optB88-vdW on rev-vdW-DF2 geometries gives an ordered monolayer of the phosphonic acid C18H39O3P (R-PO(OH)2 → RPO3H* + ½ H2, R = octadecyl) on clean tantalum (110) surface (remark: not checked against measurements; a small difference, which magnifies errors) a grafting energy per additional molecule between grafting densities of 4.35 and 5.21 nm⁻² (negative = favourable) of -5.0 eV. BEEF-vdW on rev-vdW-DF2 geometries predicts that an ordered monolayer of the phosphonic acid C10H6F17O3P (R-PO(OH)2 → RPO3H* + H*, R = 1H,1H,2H,2H-perfluorodecyl, H* on a surface anion) on pristine m-ZrO2(001) (remark: not checked against measurements; the surface may rebuild to a lower form; a small difference, which magnifies errors; at one density or more, protons moved, so the layer isn't quite the equation's product; at one density or more, includes a rearrangement of the surface; at one density or more, the reference surface relaxed to a lower form) has a grafting energy per additional molecule between grafting densities of 1.86 and 2.48 nm⁻² (negative = favourable) of -2.3 eV.